According to ωB97M-V/C-PCM//B3LYP-D4, Si(OH)₃–SnH₃ + H2O (aqueous Si–Sn cleavage, SiGeSn cluster model) (associative mechanism in pure water, 3 extra explicit H2O, alternative to the lowest-energy path found) (remark: this method missed its lab check) has a Gibbs energy of activation at 25 °C taken as the largest increase from the reactants or any preceding minimum of 62.0 kJ/mol. According to LC-ωPBE-D3(BJ)/SMD//B3LYP-D4, hydrolytic Si–N scission by liquid H2O in a Si(NH₂)₂(OH)-NH₂ cluster representing silicon nitride (associative mechanism in pure water, 3 extra explicit H2O, alternative to the lowest-energy path found) (remark: this method missed its lab check; ωB97M-V's Si-N barriers are far below those from measured etch rates) has a Gibbs energy of activation at 25 °C taken as the largest increase from the reactants or any preceding minimum of 58.0 kJ/mol. At the ωB97M-V/SMD//B3LYP-D4 level, H₃PO₄-promoted Si–O bond cleavage by water in the aluminum silicate cluster Si(OH)₃-OAl(OH)₂(H₂O) in aqueous solution (microsolvated by 3 extra waters, 1 mol/L etchant, associative route) (remark: this method missed its lab check; the metal has fewer neighbors than in many solids, so may react far more easily than its film; the metal may hold too few waters; forms with a further bridge, which can be much lower, were left out) shows a Gibbs energy of activation at 25 °C taken as the largest increase from the reactants or any preceding minimum of 74.1 kJ/mol and a log10(k_Eyring/s⁻¹) per bond at 25 °C with 1 mol/L etchant of -0.2. At the ωB97M-V/SMD//B3LYP-D4 level, the aqueous cleavage of the Ti-N bond of Ti(NH2)3-NHTi(NH2)3 (a cluster model of a nitrogen-rich nitride of Ti) by HF2⁻ (3 additional explicit water molecules, 1 M etchant, pathway in which the metal first binds the incoming group) (remark: this method missed its lab check; the metal has fewer neighbors than in many solids, so may react far more easily than its film; the metal may hold too few waters; ωB97M-V's barriers on metals are below measured ones; forms with a further bridge, which can be much lower, were left out) shows a largest free energy barrier at 25 °C measured from the reactants or any preceding on- or off-pathway minimum of 45.5 kJ/mol and a log10(k_Eyring/s⁻¹) per bond at 25 °C with 1 mol/L etchant of 4.8.